| compound | space group | case | method | result |
|---|---|---|---|---|
| chalcopyrite BeGeN$_2$ | - | - | PET-OMAD-S (machine-learned potential) | c$_{44}$ 185.4 GPa; ν (Hill average) 0.210; longitudinal wave speed c$_L$ in a polycrystal 8.799 km s⁻¹; shear sound speed (polycrystalline) 5.330 km s⁻¹; Debye temperature from elastic constants 837.4 K |
| TiAg$_2$Cu$_3$Al$_4$ | Cm, #8 | (010) surface plane, 4.1 Å slab | WC | electronic density of states near the Fermi level (within about 0.2 eV) 0.592 states/eV per atom |